| formula | symmetry | system | theory | net Bader charge of the Ag atom in the transition state [e] | local magnetic moment on Ag in the transition state [μB] | V_rel (saddle point) [Å³] | shortest Ag–Ta separation in the transition-state geometry [Å] | shortest Ag–C separation in the transition-state geometry [Å] |
|---|---|---|---|---|---|---|---|---|
| Ta2C | No. 164 | interstitial silver (Ag_{i}) diffusion | r2SCAN meta-GGA | -0.91 | 0.0 | 27.3 | 2.21 | 2.83 |